CH3F adsorbed on N/Ti-terminated TiN(100) by rev-vdW-DF2 → shortest F–Ti bond length between adsorbate and surface 2.37 Å, internal C-H bond length of the adsorbate 1.10 Å, internal C-F bond length of the adsorbate 1.42 Å
XeF2 adsorbed on a bare anatase TiO2(101) slab, coverage 0.86 per nm², intact by r2SCAN+rVV10 (remark: at best metastable, as a reacted form is lower in r2SCAN+rVV10) → shortest bond from adsorbate F to surface Ti 2.17 Å, largest Xe-F bond length change upon adsorption 0.081 Å
SiF4 on Si/Ti-terminated Ti5Si3(0001) by rev-vdW-DF2 (remark: the program warned about an electronic state) → shortest F–Ti bond length between adsorbate and surface 2.06 Å, shortest Si–Ti bond length between adsorbate and surface 2.65 Å, d_max(F-Si) within the adsorbate 1.79 Å
WF6 on the bare (001) surface of TiSi2 in the C54 structure, coverage 0.64 per nm², intact by optB88-vdW (remark: the thin slab distorts; the surface is metastable, as it has a lower form; at best metastable, as a reacted form is lower in r2SCAN+rVV10) → shortest bond from adsorbate F to surface Ti 1.96 Å